Calculated properties

Calculations on Sr2CeYCu2RuO10 (space group I4mm) with r²SCAN+U yield a n(Ce 5d) per atom summed over filled states of 1.4, a mean energy of the filled cerium 5d states measured from the valence band edge of -3.80 eV, a n(Ce 4f) per atom summed over filled states of 0.9, a mean energy of the filled cerium 4f states measured from the valence band edge of -2.17 eV, a n(Y 4d) per atom summed over filled states of 1.2 and a mean energy of the filled yttrium 4d states measured from the valence band edge of -3.36 eV.

With r2SCAN meta-GGA, we obtain for Ca2CuAl3 (space group P63/mmc) a small-sphere absorption in water over the 400–700 nm range of 16 μm²/μm³ and a small-sphere absorption in water over the 700–1350 nm range of 5.2 μm²/μm³.